DFT results

Formula & System & Theory & Remark & Cation interlayer relaxation Δd_7,8 vs. bulk (counted from the higher-E$_{vac}$ surface) [%] \\
\hline
freestanding (201)-oriented antipolar Pbca Hf$_{0.5}$Zr$_{0.5}$O$_2$ thin film with a thickness of 8 cation layers & cations ordered in alternating Hf and Zr planes, 6 H$_2$O added to each face of the 75 Å² surface cell, Miller indices for a 10.0 × 5.2 × 5.1 Å cell & r2SCAN+rVV10 & not checked against measurements; some molecules are loosely bound and turn easily; sensitive to the arrangement of H & -5.7 \\